DFT results

r2SCAN+rVV10 predicts that the etch step (*O)3SiCl + HF(g) + HF(g) → (*O)2SiClF + *OH + HF(g) (HF breaking the Si-O back bond, with a second HF as the proton's relay) on α-cristobalite SiO₂(101) slab terminated with Cl at an areal density of 4.9 nm⁻² (in-plane cell area of 1.63 nm²) has a pre-reaction highest occupied energy level of the slab with respect to vacuum of -8.57 eV, a position of the slab's lowest empty level prior to reaction, with the vacuum level set to zero of -1.77 eV, a highest occupied energy level of the slab relative to vacuum after the reaction step and removal of any gaseous product of -8.39 eV and a lowest unoccupied orbital energy ε_LUMO of the slab relative to E_vac (post-step, any volatile product removed) of -1.71 eV.